Relaxed structures from a DFT study of ZnEt2 adsorbed on fluorinated monoclinic ZrO2(001), with 7.5 bridging F per nm²

They can include metastable forms and reference structures, such as a clean host or a free molecule. Learned potentials proposed many of the starting structures, and made any amorphous part.

A slab (C4F16H10O56ZnZr32), relaxed in r2SCAN+rVV10 with the first 28 atoms held:
119
Lattice="10.2553 0 0 0 10.4642 0 0 0 34" pbc="T T F"
F 4.083 1.177 5
F 9.21 1.177 5.001
F 4.082 6.41 5.001
F 9.21 6.41 5
O 4.286 3.775 5.25
O 9.414 3.775 5.249
O 4.287 9.007 5.25
O 9.413 9.007 5.25
F 1.43 0.992 5.605
F 6.557 0.99 5.606
F 1.429 6.222 5.605
F 6.558 6.223 5.606
Zr 3.063 4.962 6.159
Zr 8.192 4.962 6.159
Zr 3.063 10.194 6.159
Zr 8.191 10.194 6.16
Zr 0.015 2.413 6.381
Zr 5.142 2.413 6.381
Zr 0.015 7.645 6.381
Zr 5.143 7.645 6.382
O 1.687 3.578 6.772
O 6.816 3.578 6.772
O 1.687 8.81 6.772
O 6.815 8.811 6.773
O 3.662 1.249 7.48
O 8.789 1.249 7.48
O 3.662 6.481 7.479
O 8.79 6.48 7.48
O 4.072 3.919 7.792
O 9.2 3.919 7.793
O 4.069 9.152 7.802
O 9.201 9.151 7.798
O 0.892 1.601 8.28
O 6.018 1.6 8.282
O 0.891 6.835 8.278
O 6.021 6.832 8.277
Zr 2.495 2.801 8.702
Zr 7.621 2.8 8.7
Zr 2.488 8.037 8.709
Zr 7.62 8.034 8.705
Zr 4.768 0.227 9.138
Zr 9.903 0.225 9.138
Zr 4.764 5.461 9.129
Zr 9.889 5.462 9.13
O 1.286 4.246 9.488
O 6.408 4.239 9.494
O 1.298 9.483 9.503
O 6.421 9.48 9.494
O 3.198 1.333 10.091
O 8.327 1.333 10.09
O 3.196 6.567 10.086
O 8.323 6.567 10.086
O 3.65 3.88 10.38
O 8.772 3.885 10.38
O 3.659 9.119 10.411
O 8.789 9.116 10.394
O 0.434 0.963 10.997
O 5.558 0.961 11
O 0.435 6.208 10.977
O 5.557 6.202 10.98
Zr 2.091 4.998 11.327
Zr 7.208 4.987 11.338
Zr 2.105 10.232 11.373
Zr 7.222 10.217 11.352
Zr 4.342 2.412 11.773
Zr 9.457 2.409 11.762
Zr 4.363 7.656 11.78
Zr 9.494 7.658 11.772
O 0.823 3.614 12.166
O 5.955 3.607 12.19
O 0.881 8.811 12.176
O 6.006 8.8 12.165
O 2.763 1.321 12.704
O 7.872 1.301 12.697
O 2.776 6.543 12.69
O 7.91 6.532 12.686
O 3.186 3.988 12.963
O 8.317 3.972 12.977
O 3.231 9.23 13.046
O 8.352 9.216 13.001
O 5.098 1.683 13.737
O 10.214 1.696 13.692
O 0.026 6.883 13.712
O 5.162 6.86 13.705
Zr 1.666 2.817 14.023
Zr 6.822 2.798 14.079
Zr 1.722 8.011 14.078
Zr 6.86 8.002 14.069
Zr 3.788 5.482 14.319
Zr 8.912 5.486 14.317
Zr 3.798 0.278 14.441
Zr 8.897 0.277 14.371
F 0.326 4.266 14.845
F 5.439 9.404 14.757
F 0.315 9.459 14.786
F 5.447 4.25 14.864
O 2.319 1.37 15.201
O 7.593 1.414 15.24
O 2.557 6.64 15.246
O 7.688 6.649 15.247
F 2.809 3.951 15.442
F 7.936 3.998 15.461
F 2.732 9.22 15.531
F 7.896 9.24 15.479
H 5.343 0.864 16.123
H 10.087 1.674 16.446
H 9.818 10.412 16.865
C 4.679 0.658 16.98
Zn 2.677 0.774 17.164
H 4.973 8.971 17.247
C 10.001 0.951 17.271
H 4.859 1.573 17.565
C 5.252 9.91 17.728
H 9.095 1.234 17.815
H 6.343 9.939 17.784
C 1.005 0.945 18.143
H 1.06 1.89 18.695
H 4.865 9.87 18.748
H 0.919 0.164 18.902

A slab (C4F16H10O56ZnZr32), relaxed in r2SCAN+rVV10 with the first 28 atoms held:
119
Lattice="10.2553 0 0 0 10.4642 0 0 0 34" pbc="T T F"
F 4.083 1.177 5
F 9.21 1.177 5.001
F 4.082 6.41 5.001
F 9.21 6.41 5
O 4.286 3.775 5.25
O 9.414 3.775 5.249
O 4.287 9.007 5.25
O 9.413 9.007 5.25
F 1.43 0.992 5.605
F 6.557 0.99 5.606
F 1.429 6.222 5.605
F 6.558 6.223 5.606
Zr 3.063 4.962 6.159
Zr 8.192 4.962 6.159
Zr 3.063 10.194 6.159
Zr 8.191 10.194 6.16
Zr 0.015 2.413 6.381
Zr 5.142 2.413 6.381
Zr 0.015 7.645 6.381
Zr 5.143 7.645 6.382
O 1.687 3.578 6.772
O 6.816 3.578 6.772
O 1.687 8.81 6.772
O 6.815 8.811 6.773
O 3.662 1.249 7.48
O 8.789 1.249 7.48
O 3.662 6.481 7.479
O 8.79 6.48 7.48
O 4.071 3.919 7.793
O 9.2 3.918 7.793
O 4.071 9.152 7.799
O 9.199 9.151 7.799
O 0.892 1.599 8.278
O 6.019 1.601 8.282
O 0.892 6.832 8.277
O 6.019 6.833 8.278
Zr 2.494 2.8 8.701
Zr 7.622 2.801 8.701
Zr 2.491 8.034 8.705
Zr 7.618 8.036 8.707
Zr 4.772 0.225 9.139
Zr 9.898 0.227 9.136
Zr 4.764 5.46 9.13
Zr 9.89 5.461 9.131
O 1.284 4.243 9.491
O 6.411 4.242 9.492
O 1.294 9.479 9.495
O 6.423 9.481 9.499
O 3.199 1.333 10.091
O 8.326 1.332 10.092
O 3.196 6.565 10.086
O 8.323 6.568 10.088
O 3.648 3.883 10.381
O 8.775 3.883 10.382
O 3.658 9.115 10.4
O 8.788 9.118 10.401
O 0.436 0.965 10.989
O 5.559 0.961 11
O 0.431 6.204 10.981
O 5.56 6.202 10.98
Zr 2.086 4.994 11.332
Zr 7.214 4.989 11.337
Zr 2.094 10.22 11.353
Zr 7.229 10.223 11.365
Zr 4.343 2.415 11.767
Zr 9.463 2.406 11.77
Zr 4.366 7.653 11.776
Zr 9.488 7.658 11.777
O 0.829 3.608 12.176
O 5.952 3.611 12.18
O 0.877 8.804 12.169
O 6.003 8.807 12.171
O 2.755 1.305 12.704
O 7.88 1.311 12.703
O 2.778 6.535 12.689
O 7.905 6.536 12.69
O 3.188 3.977 12.972
O 8.316 3.976 12.975
O 3.223 9.218 13.015
O 8.352 9.222 13.02
O 5.091 1.688 13.716
O 10.233 1.679 13.691
O 0.028 6.874 13.714
O 5.154 6.878 13.714
Zr 1.681 2.802 14.039
Zr 6.81 2.801 14.071
Zr 1.718 8.011 14.076
Zr 6.86 8.012 14.076
Zr 3.783 5.488 14.321
Zr 8.909 5.483 14.32
Zr 3.783 0.27 14.371
Zr 8.89 0.292 14.421
F 0.318 4.242 14.846
F 0.323 9.446 14.777
F 5.45 9.457 14.764
F 5.439 4.255 14.861
O 2.427 1.395 15.242
O 7.524 1.402 15.233
O 7.682 6.646 15.246
O 2.558 6.654 15.248
F 2.789 3.979 15.45
F 7.936 3.987 15.46
F 2.758 9.248 15.502
F 7.895 9.229 15.5
H 9.979 1.662 16.078
H 4.694 1.498 16.391
H 4.565 10.203 16.794
H 9.813 10.454 16.758
C 10.079 1.035 16.981
C 4.655 0.751 17.202
Zn 1.756 1.033 17.341
H 5.655 0.783 17.645
H 8.112 1.632 17.734
C 9.154 1.596 18.061
C 3.516 1.053 18.172
H 9.444 2.612 18.337
H 3.671 2.038 18.626
H 3.547 0.335 18.996
H 9.203 0.988 18.966

A slab (C4F16H10O56ZnZr32), relaxed in r2SCAN+rVV10 with the first 28 atoms held:
119
Lattice="10.2553 0 0 0 10.4642 0 0 0 34" pbc="T T F"
F 4.083 1.177 5
F 9.21 1.177 5.001
F 4.082 6.41 5.001
F 9.21 6.41 5
O 4.286 3.775 5.25
O 9.414 3.775 5.249
O 4.287 9.007 5.25
O 9.413 9.007 5.25
F 1.43 0.992 5.605
F 6.557 0.99 5.606
F 1.429 6.222 5.605
F 6.558 6.223 5.606
Zr 3.063 4.962 6.159
Zr 8.192 4.962 6.159
Zr 3.063 10.194 6.159
Zr 8.191 10.194 6.16
Zr 0.015 2.413 6.381
Zr 5.142 2.413 6.381
Zr 0.015 7.645 6.381
Zr 5.143 7.645 6.382
O 1.687 3.578 6.772
O 6.816 3.578 6.772
O 1.687 8.81 6.772
O 6.815 8.811 6.773
O 3.662 1.249 7.48
O 8.789 1.249 7.48
O 3.662 6.481 7.479
O 8.79 6.48 7.48
O 4.072 3.918 7.792
O 9.2 3.919 7.793
O 4.069 9.152 7.802
O 9.201 9.151 7.798
O 0.892 1.601 8.28
O 6.018 1.6 8.282
O 0.891 6.835 8.278
O 6.021 6.831 8.277
Zr 2.495 2.801 8.702
Zr 7.621 2.8 8.7
Zr 2.488 8.037 8.709
Zr 7.621 8.034 8.705
Zr 4.768 0.227 9.138
Zr 9.903 0.225 9.138
Zr 4.764 5.461 9.129
Zr 9.889 5.462 9.13
O 1.286 4.246 9.488
O 6.408 4.239 9.494
O 1.298 9.483 9.502
O 6.421 9.48 9.493
O 3.198 1.333 10.091
O 8.327 1.333 10.09
O 3.196 6.567 10.086
O 8.323 6.567 10.086
O 3.65 3.88 10.38
O 8.772 3.885 10.381
O 3.659 9.119 10.411
O 8.789 9.116 10.393
O 0.433 0.963 10.997
O 5.558 0.961 11
O 0.435 6.207 10.977
O 5.557 6.201 10.98
Zr 2.091 4.998 11.327
Zr 7.208 4.987 11.338
Zr 2.105 10.232 11.373
Zr 7.222 10.217 11.352
Zr 4.342 2.412 11.774
Zr 9.457 2.409 11.763
Zr 4.363 7.656 11.78
Zr 9.494 7.658 11.772
O 0.823 3.614 12.166
O 5.955 3.607 12.191
O 0.882 8.809 12.175
O 6.006 8.8 12.164
O 2.763 1.321 12.703
O 7.872 1.3 12.697
O 2.776 6.542 12.689
O 7.91 6.532 12.686
O 3.186 3.987 12.963
O 8.317 3.971 12.977
O 3.231 9.23 13.045
O 8.352 9.215 13.001
O 5.098 1.683 13.738
O 10.214 1.696 13.692
O 0.026 6.883 13.711
O 5.162 6.86 13.705
Zr 1.666 2.817 14.023
Zr 6.821 2.798 14.08
Zr 1.722 8.01 14.078
Zr 6.86 8.002 14.069
Zr 3.788 5.481 14.319
Zr 8.912 5.486 14.317
Zr 3.797 0.278 14.441
Zr 8.897 0.277 14.371
F 0.326 4.266 14.845
F 5.439 9.404 14.754
F 0.316 9.459 14.783
F 5.447 4.25 14.864
O 2.318 1.37 15.2
O 7.595 1.415 15.241
O 2.558 6.64 15.246
O 7.689 6.65 15.247
F 2.809 3.95 15.442
F 7.934 3.999 15.461
F 2.732 9.219 15.53
F 7.897 9.24 15.479
H 5.347 0.854 16.13
H 10.086 1.702 16.457
H 9.829 10.431 16.846
C 4.68 0.648 16.985
Zn 2.678 0.779 17.166
H 4.943 8.955 17.24
C 10.004 0.965 17.268
H 4.867 1.556 17.579
C 5.237 9.888 17.724
H 9.096 1.232 17.817
H 6.328 9.901 17.78
C 1.006 0.948 18.144
H 1.062 1.887 18.704
H 4.85 9.847 18.745
H 0.916 0.159 18.895

A slab (C4F16H10O56ZnZr32), relaxed in r2SCAN+rVV10 with the first 28 atoms held:
119
Lattice="10.2553 0 0 0 10.4642 0 0 0 34" pbc="T T F"
F 4.083 1.177 5
F 9.21 1.177 5.001
F 4.082 6.41 5.001
F 9.21 6.41 5
O 4.286 3.775 5.25
O 9.414 3.775 5.249
O 4.287 9.007 5.25
O 9.413 9.007 5.25
F 1.43 0.992 5.605
F 6.557 0.99 5.606
F 1.429 6.222 5.605
F 6.558 6.223 5.606
Zr 3.063 4.962 6.159
Zr 8.192 4.962 6.159
Zr 3.063 10.194 6.159
Zr 8.191 10.194 6.16
Zr 0.015 2.413 6.381
Zr 5.142 2.413 6.381
Zr 0.015 7.645 6.381
Zr 5.143 7.645 6.382
O 1.687 3.578 6.772
O 6.816 3.578 6.772
O 1.687 8.81 6.772
O 6.815 8.811 6.773
O 3.662 1.249 7.48
O 8.789 1.249 7.48
O 3.662 6.481 7.479
O 8.79 6.48 7.48
O 4.071 3.919 7.793
O 9.201 3.918 7.792
O 4.072 9.151 7.798
O 9.198 9.151 7.803
O 0.891 1.598 8.281
O 6.019 1.601 8.281
O 0.895 6.83 8.274
O 6.018 6.835 8.278
Zr 2.493 2.799 8.7
Zr 7.623 2.801 8.701
Zr 2.493 8.034 8.704
Zr 7.616 8.038 8.71
Zr 4.776 0.225 9.139
Zr 9.896 0.227 9.139
Zr 4.761 5.462 9.13
Zr 9.893 5.461 9.128
O 1.281 4.238 9.495
O 6.413 4.246 9.488
O 1.291 9.478 9.495
O 6.426 9.483 9.503
O 3.199 1.333 10.091
O 8.326 1.333 10.092
O 3.196 6.567 10.086
O 8.324 6.567 10.086
O 3.644 3.885 10.382
O 8.778 3.88 10.38
O 3.661 9.116 10.394
O 8.786 9.12 10.412
O 0.432 0.963 10.998
O 5.562 0.964 10.998
O 0.433 6.205 10.976
O 5.563 6.207 10.977
Zr 2.08 4.987 11.339
Zr 7.218 4.997 11.327
Zr 2.094 10.217 11.352
Zr 7.233 10.233 11.375
Zr 4.33 2.409 11.764
Zr 9.472 2.413 11.774
Zr 4.367 7.658 11.772
Zr 9.491 7.655 11.779
O 0.829 3.607 12.191
O 5.95 3.613 12.166
O 0.872 8.809 12.171
O 6.008 8.813 12.176
O 2.745 1.299 12.699
O 7.894 1.321 12.705
O 2.784 6.531 12.685
O 7.902 6.543 12.688
O 3.19 3.97 12.979
O 8.314 3.987 12.963
O 3.222 9.212 13
O 8.357 9.23 13.047
O 5.088 1.694 13.695
O 10.233 1.68 13.741
O 0.037 6.852 13.694
O 5.156 6.883 13.71
Zr 6.794 2.815 14.025
Zr 1.696 2.801 14.085
Zr 1.729 8.001 14.069
Zr 6.849 8.015 14.079
Zr 3.787 5.488 14.317
Zr 8.913 5.485 14.315
Zr 3.769 0.276 14.368
Zr 8.929 0.28 14.444
F 5.454 4.266 14.844
F 0.284 9.362 14.78
F 5.436 9.455 14.784
F 0.322 4.261 14.854
O 2.479 1.423 15.244
O 7.45 1.37 15.203
O 7.688 6.647 15.245
O 2.567 6.655 15.247
F 7.935 3.956 15.441
F 2.806 4.005 15.465
F 7.851 9.231 15.536
F 2.753 9.25 15.476
H 0.285 0.677 16.102
H 4.982 1.717 16.533
H 4.753 10.427 16.836
C 9.849 0.779 16.951
H 9.777 2.974 16.99
Zn 7.842 0.744 17.161
C 4.92 0.94 17.307
C 10.179 2.148 17.581
H 10.199 10.429 17.594
H 1.004 2.302 17.668
H 4.014 1.161 17.88
C 6.187 0.898 18.168
H 9.756 2.243 18.584
H 6.249 1.82 18.756
H 6.108 0.086 18.896

A slab (C4F16H10O56ZnZr32), relaxed in r2SCAN+rVV10 with the first 28 atoms held:
119
Lattice="10.2553 0 0 0 10.4642 0 0 0 34" pbc="T T F"
F 4.083 1.177 5
F 9.21 1.177 5.001
F 4.082 6.41 5.001
F 9.21 6.41 5
O 4.286 3.775 5.25
O 9.414 3.775 5.249
O 4.287 9.007 5.25
O 9.413 9.007 5.25
F 1.43 0.992 5.605
F 6.557 0.99 5.606
F 1.429 6.222 5.605
F 6.558 6.223 5.606
Zr 3.063 4.962 6.159
Zr 8.192 4.962 6.159
Zr 3.063 10.194 6.159
Zr 8.191 10.194 6.16
Zr 0.015 2.413 6.381
Zr 5.142 2.413 6.381
Zr 0.015 7.645 6.381
Zr 5.143 7.645 6.382
O 1.687 3.578 6.772
O 6.816 3.578 6.772
O 1.687 8.81 6.772
O 6.815 8.811 6.773
O 3.662 1.249 7.48
O 8.789 1.249 7.48
O 3.662 6.481 7.479
O 8.79 6.48 7.48
O 4.071 3.92 7.798
O 9.2 3.919 7.797
O 4.071 9.151 7.793
O 9.2 9.151 7.795
O 0.892 1.599 8.276
O 6.018 1.604 8.28
O 0.892 6.831 8.278
O 6.018 6.836 8.284
Zr 2.491 2.802 8.704
Zr 7.62 2.804 8.705
Zr 2.494 8.032 8.701
Zr 7.622 8.034 8.704
Zr 4.765 0.228 9.13
Zr 9.89 0.23 9.132
Zr 4.77 5.458 9.137
Zr 9.897 5.46 9.137
O 1.291 4.246 9.496
O 6.425 4.254 9.492
O 1.284 9.475 9.492
O 6.416 9.478 9.49
O 3.197 1.335 10.085
O 8.322 1.335 10.087
O 3.199 6.566 10.088
O 8.324 6.566 10.097
O 3.657 3.885 10.394
O 8.787 3.885 10.396
O 3.651 9.112 10.382
O 8.778 9.116 10.389
O 0.435 0.976 10.978
O 5.556 0.961 10.986
O 0.435 6.203 10.989
O 5.556 6.188 11.003
Zr 2.086 10.222 11.334
Zr 7.215 10.22 11.339
Zr 2.095 4.991 11.353
Zr 7.226 4.991 11.356
Zr 4.361 2.425 11.771
Zr 9.49 2.424 11.774
Zr 4.343 7.647 11.769
Zr 9.471 7.645 11.777
O 0.862 3.59 12.176
O 6.008 3.569 12.154
O 0.826 8.849 12.181
O 5.974 8.816 12.168
O 2.769 1.307 12.686
O 7.906 1.3 12.689
O 2.765 6.539 12.695
O 7.881 6.536 12.718
O 3.214 3.989 13.005
O 8.352 3.985 13.009
O 3.195 9.211 12.971
O 8.317 9.207 12.992
O 0.025 1.647 13.713
O 5.145 1.663 13.701
O 5.109 6.923 13.741
O 10.246 6.904 13.696
Zr 1.719 2.791 14.079
Zr 6.849 2.78 14.067
Zr 1.693 8.043 14.068
Zr 6.809 8.034 14.07
Zr 3.775 0.273 14.312
Zr 8.913 0.26 14.328
Zr 3.758 5.515 14.381
Zr 8.915 5.505 14.383
F 5.435 4.208 14.746
F 0.313 4.216 14.803
F 5.482 9.555 14.779
F 0.311 9.477 14.863
O 2.554 1.44 15.247
O 7.684 1.427 15.246
O 2.45 6.664 15.228
O 7.615 6.666 15.27
F 2.771 4.024 15.492
F 7.869 4.021 15.484
F 2.81 9.248 15.452
F 7.924 9.23 15.488
H 10.148 6.606 16.119
H 5.279 5.662 16.366
H 5.085 8.209 16.698
H 9.437 5.166 16.952
C 9.983 6.109 17.089
H 3.756 6.151 17.197
C 4.848 6.136 17.261
H 0.737 5.829 17.405
Zn 7.403 7.388 17.503
C 5.459 7.527 17.468
C 9.245 7.056 18.029
H 5.106 5.437 18.061
H 9.797 7.998 18.108
H 5.095 7.946 18.412
H 9.242 6.627 19.037
